Simulation summary

crystal & method & remark & energy relative to the P6322 phase [meV atom⁻¹] \\
\hline
low cristobalite (silica) & PBE+D3(BJ) & doubtful: it includes the strain energy of another functional's geometry & -8.82 \\